First-principles data

crystal & case & method & shortest Nb-Nb bond length in the cluster [Å] & d_min(N_surf) [Å] & sum of the Bader charges of the cluster atoms [e] & cluster-projected net spin moment, Hirshfeld scheme [Bohr magnetons] & cluster adhesion energy referenced to the unrelaxed gas-phase cluster in its supported shape (positive means bound) [eV] \\
\hline
Nb_3 on monolayer h-BN & lowest-energy 2D structure, lying flat & r2SCAN+rVV10 & 2.38 & 2.27 & 1.00 & 0.9 & 3.24 \\